compound; space group; case; method; largest persistent d-electron local moment in the paramagnet [Bohr magnetons]; maximum instantaneous local moment of a d shell [Bohr magnetons]; quasi-particle mass in units of the bare band mass
Sc2CoAg; P4/mmm; at 1.5 GPa; PBEsol+DMFT; 0.408; 1.481; 1.401